B2NP (space group Amm2) (at 2 GPa) was studied in GFN1-xTB (tight binding) (remark: doubtful), where its direction-averaged hole mass mh (harmonic mean) equals 0.550 m₀. GaAlO3 (space group R3m) was studied in DFT (PBEsol), where its direction-averaged hole mass mh (harmonic mean) equals 0.802 m₀. CdMgSSe (space group P3m1) (+0.5% biaxial strain in the (11-20) plane) was studied in rSCAN, where its direction-averaged hole mass mh (harmonic mean) equals 0.482 m₀. HgZnSSe (space group P3m1, No. 156) was studied in DFT (PBEsol) (remark: doubtful: the gap is so narrow that the bands may be inverted), where its direction-averaged hole mass mh (harmonic mean) equals 0.082 m₀.